DFT results

compound, space group, system, theory, result
ScGaN2, P3m1, +2% biaxial strain in the (0001) plane, GGA-PBEsol, single-crystal elastic constant C13 114.9 GPa; single-crystal elastic constant C33 139.4 GPa; single-crystal elastic constant C44 66.73 GPa; E_strain 6.488 meV atom⁻¹; ⟨σ∥⟩ (tension positive) 4.032 GPa; ν_VRH 0.326
AgLi, I41/amd, -, GGA-PBEsol, single-crystal elastic constant C13 50.29 GPa; single-crystal elastic constant C33 82.05 GPa; single-crystal elastic constant C44 35.19 GPa; ν_VRH 0.328; longitudinal wave velocity of the polycrystalline aggregate 3.619 km/s; transverse sound velocity vt of the polycrystalline aggregate 1.830 km/s
BeHgZnTe3, P3m1, -, GGA-PBE, single-crystal elastic constant C13 26.54 GPa; single-crystal elastic constant C33 91.01 GPa; single-crystal elastic constant C44 18.44 GPa; ν_VRH 0.295; longitudinal wave velocity of the polycrystalline aggregate 3.368 km/s; transverse sound velocity vt of the polycrystalline aggregate 1.817 km/s
ordered Mg0.5Hg0.5S, P-4m2, -, DFT-LDA, single-crystal elastic constant C13 56.62 GPa; single-crystal elastic constant C33 69.46 GPa; single-crystal elastic constant C44 24.83 GPa; ν_VRH 0.378; longitudinal wave velocity of the polycrystalline aggregate 4.076 km/s; transverse sound velocity vt of the polycrystalline aggregate 1.807 km/s
TaCoCuAl, P4mm, -, GGA-PBEsol, single-crystal elastic constant C13 148.3 GPa; single-crystal elastic constant C33 257.7 GPa; single-crystal elastic constant C44 132.2 GPa; orientationally averaged unscreened plasma frequency 4.610 eV; in-plane Drude plasma frequency 5.229 eV; unscreened plasma frequency along c 3.011 eV
MoSiC2, P-4m2, -, GGA-PBEsol, single-crystal elastic constant C13 185.0 GPa; single-crystal elastic constant C33 346.1 GPa; single-crystal elastic constant C44 56.14 GPa; orientationally averaged unscreened plasma frequency 5.442 eV; in-plane Drude plasma frequency 5.684 eV; unscreened plasma frequency along c 4.923 eV
InB2N3, P3m1, -, DFT-LDA, single-crystal elastic constant C13 122.0 GPa; single-crystal elastic constant C33 721.0 GPa; single-crystal elastic constant C44 105.5 GPa; ν_VRH 0.286; longitudinal wave velocity of the polycrystalline aggregate 8.354 km/s; transverse sound velocity vt of the polycrystalline aggregate 4.571 km/s
HfWSi, P3m1, -, r2SCAN meta-GGA, single-crystal elastic constant C13 140.9 GPa; single-crystal elastic constant C33 259.6 GPa; single-crystal elastic constant C44 88.95 GPa; ν_VRH 0.402; longitudinal wave velocity of the polycrystalline aggregate 4.120 km/s; transverse sound velocity vt of the polycrystalline aggregate 1.665 km/s